First-principles data

Crystal	Space group	Method	Remark	Excess enthalpy over a mechanical mixture of P4/mmm BaPbHf2O6 and P4/mmm BaPbZr2O6 [meV atom⁻¹]
BaPbHfZrO6	Pmmm, no. 47	revPBE	doubtful: the cell and its end members may not have kept one structure	-0.039